[MACE-MPA-0 (machine-learned potential)] Zr3Mo3Ge2Si (#189): elastic constant C44 = 93.61 GPa, Hill-averaged Poisson ratio = 0.292, longitudinal sound velocity v_l (polycrystalline) = 6.247 km/s, shear sound speed (polycrystalline) = 3.388 km/s, Debye temperature Θ_D from the average sound velocity = 435.7 K
[PET-OMAD-S (machine-learned potential)] BaSrTe2 (P4/mmm): elastic constant C44 = 11.21 GPa, Hill-averaged Poisson ratio = 0.262, longitudinal sound velocity v_l (polycrystalline) = 3.299 km/s, shear sound speed (polycrystalline) = 1.875 km/s, Debye temperature Θ_D from the average sound velocity = 182.6 K
[PET-MAD-S 1.6 (machine-learned potential)] MgLi2SiTe4 (I-42m): elastic constant C44 = 15.19 GPa, Hill-averaged Poisson ratio = 0.303, longitudinal sound velocity v_l (polycrystalline) = 3.386 km/s, shear sound speed (polycrystalline) = 1.800 km/s, Debye temperature Θ_D from the average sound velocity = 192.3 K
[EAM (force field)] Co5AgCu (I4mm): elastic constant C44 = 84.08 GPa, Hill-averaged Poisson ratio = 0.346, longitudinal sound velocity v_l (polycrystalline) = 4.845 km/s, shear sound speed (polycrystalline) = 2.349 km/s, Debye temperature Θ_D from the average sound velocity = 341.3 K
[PET-OMAD-S (machine-learned potential)] ordered Mg0.8Zn0.2Se (#160): elastic constant C44 = 11.08 GPa, Hill-averaged Poisson ratio = 0.368, longitudinal sound velocity v_l (polycrystalline) = 4.303 km/s, shear sound speed (polycrystalline) = 1.967 km/s, Debye temperature Θ_D from the average sound velocity = 224.6 K
[SevenNet-0 (machine-learned potential)] LaLiIn5 (#123): elastic constant C44 = 18.72 GPa, Hill-averaged Poisson ratio = 0.319, longitudinal sound velocity v_l (polycrystalline) = 3.130 km/s, shear sound speed (polycrystalline) = 1.613 km/s, Debye temperature Θ_D from the average sound velocity = 182.4 K
[PET-MAD-S 1.6 (machine-learned potential)] ordered Cd0.75Hg0.25S0.25Se0.75 (#156): elastic constant C44 = 13.57 GPa, Hill-averaged Poisson ratio = 0.354, longitudinal sound velocity v_l (polycrystalline) = 3.459 km/s, shear sound speed (polycrystalline) = 1.645 km/s, Debye temperature Θ_D from the average sound velocity = 181.1 K
[PET-OMAD-S (machine-learned potential)] In2Al4P3Bi3 (P3m1): elastic constant C44 = 17.29 GPa, Hill-averaged Poisson ratio = 0.343, longitudinal sound velocity v_l (polycrystalline) = 3.801 km/s, shear sound speed (polycrystalline) = 1.857 km/s, Debye temperature Θ_D from the average sound velocity = 206.3 K
[MACE-MPA-0 (machine-learned potential)] CrAu8 (#139): elastic constant C44 = 33.70 GPa, Hill-averaged Poisson ratio = 0.415, longitudinal sound velocity v_l (polycrystalline) = 3.158 km/s, shear sound speed (polycrystalline) = 1.202 km/s, Debye temperature Θ_D from the average sound velocity = 155.2 K
[PET-MAD-S 1.6 (machine-learned potential)] Ga2Al4N3P3 (P3m1): elastic constant C44 = 60.55 GPa, Hill-averaged Poisson ratio = 0.271, empirically estimated Vickers hardness = 9.951 GPa, longitudinal sound velocity v_l (polycrystalline) = 7.726 km/s, shear sound speed (polycrystalline) = 4.329 km/s, Debye temperature Θ_D from the average sound velocity = 581.1 K
[PET-MAD-S 1.6 (machine-learned potential)] LiZn2AlSe4 (#82), at the lattice parameters of LiCd2AlSe4: elastic constant C44 = 29.12 GPa, Hill-averaged Poisson ratio = 0.189, longitudinal sound velocity v_l (polycrystalline) = 3.988 km/s, shear sound speed (polycrystalline) = 2.471 km/s, Debye temperature Θ_D from the average sound velocity = 275.1 K
[MACE-MPA-0 (machine-learned potential)] Ti2Co2In (P4/mbm): elastic constant C44 = 47.19 GPa, Hill-averaged Poisson ratio = 0.342, longitudinal sound velocity v_l (polycrystalline) = 5.055 km/s, shear sound speed (polycrystalline) = 2.476 km/s, Debye temperature Θ_D from the average sound velocity = 338.2 K